Computed values

According to hybrid DFT (HSE06), the (101) surface of Mg3IrAu2 (space group P4/mmm) (15.0 Å film) has a calculated E_gap of 0.00 eV.

According to hybrid DFT (HSE06), HfZrTi6Pd8In4Sb4 (space group C2) has a calculated E_gap of 0.69 eV.

At the DFT-PBEsol level, K2PdS2(010) (space group Cmc2_1, #36) (22.9 Å film) shows a calculated E_gap of 0.24 eV.

According to hybrid DFT (HSE06), Ga5As4Sb (space group I-4, #82) has a calculated E_gap of 1.18 eV.